formula & symmetry & system & method & remark & net spin on all the Hf atoms [electrons] & net spin on all the La atoms [electrons] & net spin on all the O atoms [electrons] \\
\hline
orthorhombic HfO$_2$ (hafnium oxide) & Pca2$_1$ & substitutional La impurity at the Hf site, 0 charge state, S = 1/2, symmetry close to C1 & DD-PBE0 on HSE06 geometries & a lower, rearranged state exists; the electron may be partly the host's own & -0.02 & 0.03 & 0.99 \\